## reaction Ru(chd)(CO)3* → Ru(CO)3* + chd* on Ru(0001) precovered with 10.1 H per nm², 1.59 nm² cell, chd: 1,3-cyclohexadiene
optB88-vdW//rev-vdW-DF2 results
remark: the same calculation in rev-vdW-DF2 missed its lab check on clean surfaces' barriers; the barrier may be too high, as the path starts above the reactants' lowest state; the search may have missed a lower arrangement of the layer; only an estimate, as no saddle converged
Ea from the adsorbed reactant: 1.48 eV
ETS − E(gas-phase reactant): -1.37 eV

## the reaction SiC* → C* + Si* on Mo(321)
optB88-vdW//rev-vdW-DF2 results
remark: the same calculation in rev-vdW-DF2 missed its lab check
Ea from the adsorbed reactant: 0.59 eV